Calculated properties

At the DFT (r2SCAN) level, Cu<sub>3</sub>MgS<sub>8</sub> [C2/m] shows an electronic density of states at the Fermi level N(E<sub>F</sub>) of 0.364 per eV per atom.

According to r²SCAN+rVV10, NaAuTe [P6<sub>3</sub>/mmc] has an electronic density of states at the Fermi level N(E<sub>F</sub>) of 0.029 per eV per atom.

According to DFT (r2SCAN), RhIr<sub>3</sub>Al<sub>4</sub> [P4/mmm] has an electronic density of states at the Fermi level N(E<sub>F</sub>) of 0.25 per eV per atom.

At the DFT (r2SCAN) level, CaPtGa [Pnma] shows an electronic density of states at the Fermi level N(E<sub>F</sub>) of 0.548 per eV per atom.